Simulation summary

Within PET-OMat-S (machine-learned potential), CdHg$_3$ZnS$_5$ (space group R3m, #160) is found to have an elastic modulus C$_{44}$ of 16.29 GPa, a VRH Poisson's ratio of 0.347, a polycrystalline longitudinal elastic wave velocity v$_l$ of 3.534 km/s, a shear sound speed (polycrystalline) of 1.711 km/s and a θ$_D$^el of 194.7 K.
Within SevenNet-l3i5 (machine-learned potential), Be$_3$MgS$_2$Se$_2$ (space group R3m, #160) is found to have an elastic modulus C$_{44}$ of 17.39 GPa, a VRH Poisson's ratio of 0.335, a polycrystalline longitudinal elastic wave velocity v$_l$ of 6.007 km/s, a shear sound speed (polycrystalline) of 2.990 km/s and a θ$_D$^el of 381.5 K.
HgZn$_3$SeTe$_3$ (space group R3m, #160) was studied in PBEsol, where its elastic modulus C$_{44}$ equals 18.52 GPa, its VRH Poisson's ratio equals 0.319, its polycrystalline longitudinal elastic wave velocity v$_l$ equals 3.475 km/s, its shear sound speed (polycrystalline) equals 1.792 km/s and its θ$_D$^el equals 196.7 K.
Y$_2$Hf$_2$GeSi (space group P4mm, #99) was studied in PET-OMat-S (machine-learned potential), where its elastic modulus C$_{44}$ equals 47.48 GPa, its VRH Poisson's ratio equals 0.295, its polycrystalline longitudinal elastic wave velocity v$_l$ equals 4.201 km/s, its shear sound speed (polycrystalline) equals 2.264 km/s and its θ$_D$^el equals 266.5 K.
Within PBEsol, MgY$_2$Al (space group Fm$\bar{3}$m, #225) is found to have an elastic modulus C$_{44}$ of 61.53 GPa, a VRH Poisson's ratio of 0.234, a polycrystalline longitudinal elastic wave velocity v$_l$ of 5.238 km/s, a shear sound speed (polycrystalline) of 3.086 km/s and a θ$_D$^el of 352.4 K.
ordered InP$_{0.6}$Sb$_{0.4}$ (space group R3m, #160) was studied in PBEsol, where its elastic modulus C$_{44}$ equals 21.83 GPa, its VRH Poisson's ratio equals 0.306, its Vickers hardness H$_V$ from an empirical formula equals 3.622 GPa, its polycrystalline longitudinal elastic wave velocity v$_l$ equals 4.051 km/s, its shear sound speed (polycrystalline) equals 2.142 km/s and its θ$_D$^el equals 232.2 K.
Within PET-OMat-S+D3(BJ) (machine-learned potential), LuSi$_2$NbO$_8$ (space group I$\bar{4}$, #82) is found to have an elastic modulus C$_{44}$ of 85.25 GPa, a VRH Poisson's ratio of 0.300, a polycrystalline longitudinal elastic wave velocity v$_l$ of 7.553 km/s, a shear sound speed (polycrystalline) of 4.035 km/s and a θ$_D$^el of 626.1 K.
ZrIr$_2$In (space group I4/mmm, #139) was studied in PET-OMAD-S (machine-learned potential), where its elastic modulus C$_{44}$ equals 101.4 GPa, its VRH Poisson's ratio equals 0.309, its polycrystalline longitudinal elastic wave velocity v$_l$ equals 4.676 km/s, its shear sound speed (polycrystalline) equals 2.459 km/s and its θ$_D$^el equals 319.8 K.
Sr$_4$ZnAl (space group P4/mmm, #123) was studied in PBEsol, where its elastic modulus C$_{44}$ equals 15.18 GPa, its orientationally averaged unscreened plasma frequency equals 3.073 eV, its intraband plasma frequency ω$_p$ (E ∥ ab) equals 3.209 eV, its ω$_p$ ∥ c equals 2.780 eV, its product of resistivity and electron mean free path, averaged over directions equals 24.39 10⁻¹⁶ Ω m² and its ρ$_{0λ}$ within the basal plane equals 21.40 10⁻¹⁶ Ω m².
Within SevenNet-0 (machine-learned potential), BaZnGa$_2$Mg (space group I$\bar{4}$m2, #119) is found to have an elastic modulus C$_{44}$ of 12.93 GPa, a VRH Poisson's ratio of 0.365, a polycrystalline longitudinal elastic wave velocity v$_l$ of 3.149 km/s, a shear sound speed (polycrystalline) of 1.451 km/s and a θ$_D$^el of 167.9 K.
NaSrAlF6 (space group P312) was studied in PBEsol, where its elastic modulus C$_{44}$ equals 38.48 GPa, its VRH Poisson's ratio equals 0.299, its polycrystalline longitudinal elastic wave velocity v$_l$ equals 5.424 km/s, its shear sound speed (polycrystalline) equals 2.904 km/s and its θ$_D$^el equals 401.2 K.
Within SevenNet-l3i5 (machine-learned potential), Ga$_7$N$_2$P$_5$ (space group R3m, #160) is found to have an elastic modulus C$_{44}$ of 38.12 GPa, a VRH Poisson's ratio of 0.302, a Vickers hardness H$_V$ from an empirical formula of 5.999 GPa, a polycrystalline longitudinal elastic wave velocity v$_l$ of 5.649 km/s, a shear sound speed (polycrystalline) of 3.011 km/s and a θ$_D$^el of 381.0 K.
Within PET-MAD-S 1.6+D3(BJ) (machine-learned potential), RbAsTe$_2$ (space group R3m, #160) is found to have an elastic modulus C$_{44}$ of 21.09 GPa, a VRH Poisson's ratio of 0.274, a polycrystalline longitudinal elastic wave velocity v$_l$ of 3.246 km/s, a shear sound speed (polycrystalline) of 1.812 km/s and a θ$_D$^el of 187.1 K.
Within Stillinger-Weber (force field), Hg6 S1 Se1 Te4 (space group No. 156) is found to have an elastic modulus C$_{44}$ of 14.35 GPa, a VRH Poisson's ratio of 0.348, a polycrystalline longitudinal elastic wave velocity v$_l$ of 2.902 km/s, a shear sound speed (polycrystalline) of 1.401 km/s and a θ$_D$^el of 149.1 K.
CaTl$_2$O$_2$ (space group R$\bar{3}$m, #166) was studied in PET-OMAD-S+D3(BJ) (machine-learned potential), where its elastic modulus C$_{44}$ equals 19.55 GPa and its VRH Poisson's ratio equals 0.294.
Within PET-OMAD-S (machine-learned potential), CuZn2AlS4 (space group I-4) is found to have an elastic modulus C$_{44}$ of 47.00 GPa, a VRH Poisson's ratio of 0.319, a polycrystalline longitudinal elastic wave velocity v$_l$ of 5.680 km/s, a shear sound speed (polycrystalline) of 2.928 km/s and a θ$_D$^el of 368.3 K.
Hf$_2$MoSiC$_4$ (space group P3m1, #156) was studied in PET-OMAD-S (machine-learned potential), where its elastic modulus C$_{44}$ equals 30.89 GPa and its VRH Poisson's ratio equals 0.383.
Within PBEsol+U, Au$_2$HgSiTe$_4$ (space group I$\bar{4}$2m, #121) is found to have an elastic modulus C$_{44}$ of 24.21 GPa, a VRH Poisson's ratio of 0.370, a polycrystalline longitudinal elastic wave velocity v$_l$ of 3.126 km/s, a shear sound speed (polycrystalline) of 1.422 km/s and a θ$_D$^el of 153.2 K.
ScInAlN$_3$ (space group P3m1, #156) was studied in PET-OMAD-S (machine-learned potential), where its elastic modulus C$_{44}$ equals 102.9 GPa, its VRH Poisson's ratio equals 0.260, its polycrystalline longitudinal elastic wave velocity v$_l$ equals 7.880 km/s, its shear sound speed (polycrystalline) equals 4.486 km/s and its θ$_D$^el equals 674.5 K.
Within GFN1-xTB (tight binding), Al$_6$NP$_4$As (space group P3m1, #156) is found to have an elastic modulus C$_{44}$ of 28.23 GPa, a VRH Poisson's ratio of 0.296, a Vickers hardness H$_V$ from an empirical formula of 5.045 GPa, a polycrystalline longitudinal elastic wave velocity v$_l$ of 6.671 km/s, a shear sound speed (polycrystalline) of 3.591 km/s and a θ$_D$^el of 439.6 K.
W$_2$TaVC$_4$ (space group R$\bar{3}$m, #166) was studied in MACE-MPA-0 (machine-learned potential), where its elastic modulus C$_{44}$ equals 199.1 GPa, its VRH Poisson's ratio equals 0.319, its polycrystalline longitudinal elastic wave velocity v$_l$ equals 6.584 km/s, its shear sound speed (polycrystalline) equals 3.396 km/s and its θ$_D$^el equals 521.2 K.
Cs$_4$RbCuO$_2$S (space group P4/mmm, #123) was studied in MACE-MPA-0 (machine-learned potential), where its elastic modulus C$_{44}$ equals 3.87 GPa, its VRH Poisson's ratio equals 0.338, its polycrystalline longitudinal elastic wave velocity v$_l$ equals 2.894 km/s, its shear sound speed (polycrystalline) equals 1.431 km/s and its θ$_D$^el equals 145.7 K.
NaAlAsH (space group P6$_3$mc, #186) was studied in PET-OMat-S (machine-learned potential), where its elastic modulus C$_{44}$ equals 16.45 GPa, its VRH Poisson's ratio equals 0.236, its polycrystalline longitudinal elastic wave velocity v$_l$ equals 4.864 km/s, its shear sound speed (polycrystalline) equals 2.860 km/s and its θ$_D$^el equals 352.5 K.
HfTaMo$_2$ (space group Fm$\bar{3}$m, #225) was studied in PBEsol, where its elastic modulus C$_{44}$ equals 46.93 GPa, its orientationally averaged unscreened plasma frequency equals 8.255 eV, its product of resistivity and electron mean free path, averaged over directions equals 4.944 10⁻¹⁶ Ω m², its VRH Poisson's ratio equals 0.375, its polycrystalline longitudinal elastic wave velocity v$_l$ equals 4.569 km/s and its shear sound speed (polycrystalline) equals 2.041 km/s.